- W₃SeS₅, 2D form: DFT (LDA) (remark: doubtful: it includes the strain energy of another functional's geometry) energy of mixing from WSe2 and WS2 as such sheets -0.464 meV/atom